TASK gives a Zn vacancy near the interface of amorphous Al2O3 on ZnO(11-20) (depth in ZnO = 2.3 Å, relative to interface 1) (remark: one site in one model; one charge is only metastable; the defect moves or rebonds away from this site; the same calculation in HSE06 missed its lab check) a transition level above valence band of ZnO (+2/+1) of -0.53 eV.